Within DD-PBE0 on HSE06 geometries, the O_i-H_i complex in monoclinic InGaZnO4 [P2/m] (Ga and Zn ordered in rows, charge 0, spin 1/2, about C1 symmetry, nucleus: In with 6 O at 2.16 to 2.24 Å, 5.07 Å from the atom with the most spin) (remark: this charge is never the stable one) is found to have a quadrupolar coupling constant CQ of ¹¹⁵In of 198 MHz and a net spin within the atom's Voronoi cell of 0.000 electrons. Within r2SCAN+rVV10, a Cl atom (in Cl2HHfO2; bonded to Hf; one of 2 alike) of the adsorbed product of the step O-HfCl3* + H2O2 → O-HfCl2(OOH)* + HCl (earlier: HfCl4 binds at O-H and loses Cl as HCl) on α-cristobalite SiO2(101) with 4.9 single silanols per nm² (coverage 0.61 per nm²) (remark: the product may have lower forms) is found to have a d(Cl–Hf) of 2.35 Å and a z − z(top heavy atom of the adsorbate-free surface) of 3.0 Å. The reaction InCl3* + CH3CN(g) → InCl3(CH3CN)* at a top In atom (originally bonded to 5 O) on adsorbate-free In2O3(111) (bixbyite) (1.78 nm² supercell) was studied in rev-vdW-DF2//r2SCAN+rVV10 (remark: not checked against measurements; a state may be metastable; the last uptake includes an O atom's return to its site), where its reaction energy of ligand uptake equals -0.69 eV. Within RPBE on rescaled rev-vdW-DF2 geometries, diffusion of subsurface H toward the Co/Si-terminated CoSi(100) surface (1.3 hydrogen atoms per square nanometer, reaching the best surface site from the best buried site no deeper than 2.15 Å) (remark: not checked against measurements) is found to have an Ea (overall, without ZPE) of 0.12 eV. a free-standing (110) slab of monoclinic (P21/c) HfO2 with 8 cation layers (each surface carrying 3 added NH3 per 38 Å²) was studied in r2SCAN+rVV10 (remark: not checked against measurements), where its surface stress along the 5.25 Å cell edge (tensile positive) equals -0.56 N/m, its surface stress f⊥ (perpendicular to the 5.25 Å cell edge, positive for tension) equals 0.54 N/m and its magnitude of the surface shear stress along the 5.25 Å cell edge equals 0.22 N/m. Within ωB97M-V//ωB97X-D3(BJ), the gas-phase formation of Ir(SiH3)(CO)4 and SiH4 from IrH(CO)4 and Si2H6 by silylation (remark: not checked against measurements) is found to have a ΔH‡(298 K) relative to separated reactants on the singlet surface of 238.7 kJ/mol. Within r2SCAN-D4//ωB97X-D3(BJ), ZrCl(OH)3 → ZrCl(OH)2 + OH (gas phase) (remark: not checked against measurements) is found to have a 0 K bond dissociation energy of 5.26 eV. Within DD-RSH-CAM (Thomas-Fermi range), amorphous indium-zinc oxide with a cation ratio of In:Zn = 1:3 (remark: a learned potential made the glass; this method's gaps are too wide, to judge by measurements; larger cells give narrower gaps) is found to have a theoretical gap with band-tail states included of 3.62 eV.